Simulation summary

Mg3CdPo4 (I-42m) by HSE => theoretical Eg^dir 1.45 eV
InCrTe2 (P-3m1, trigonal) by r²SCAN => density 6.23 g/cc, energy above the lowest-energy combination of other phases 76 meV atom⁻¹, energy of cohesion 2.97 eV/atom, N(EF) 0.31 per eV per atom
dirhodium phosphide (Fm-3m, cubic) by r²SCAN => total magnetic moment per atom 0.00 μB per atom
Nb6PtGe (Pm-3, cubic) by r²SCAN (remark: the magnetic order is undecided) => largest local moment 0.14 μ_B, spontaneous magnetization 0.12 T, modulus of the electron spin polarization P(EF) 14 %, magnetic energy difference ΔE = E_other − EFM (lowest-energy other order) 3 meV per magnetic atom
ErCo2B2 (I4/mmm, tetragonal) by r²SCAN (remark: 4f moments left out) => total magnetic moment per atom 0.00 μB per atom
LiIr2Al4 (R-3m, rhombohedral) by r2SCAN, from the optical spectrum => Drude plasma frequency 5.82 eV
Tl2MgNiAl10F36 (P-1, triclinic), temperature: 300 by Boltzmann equation in r2SCAN (remark: without scattering by spins) => average lattice thermal conductivity at room temperature (r2SCAN) 2.6 W/(m·K), minimum principal component of κph(300 K) from the BTE at the r²SCAN level 2.25 W/(m·K), κph anisotropy ratio (max/min, 300 K, r2SCAN-BTE) 1.34
K8Bi3Ta5O24 (C2/m, monoclinic) by G₀W₀@r2SCAN, with spin-orbit coupling where it matters, averaged at 300 K, over all directions => G0W0 avg. electron mass m* 0.58 m_0
BiCuOS (P4/nmm) by r2SCAN+rVV10 => density 8.42 g/cc, energy above the lowest-energy combination of other phases -32 meV atom⁻¹, energy of cohesion 3.96 eV/atom
Cu3TiTa3O11 (P6322, hexagonal) by Boltzmann equation in r2SCAN+U => mean fractional phonon linewidth ⟨Γ/ω⟩ at room temperature from r²SCAN+U 12.2 %
LiNb6C5O2 (R-3m, rhombohedral) by r²SCAN => average volume per atom 11.0 A^3/atom
Ag3Mg2AuGe2Te8 (110) (P-4, tetragonal) by r2SCAN+rVV10 (remark: may be polar) => γ_surf 0.43 J/m^2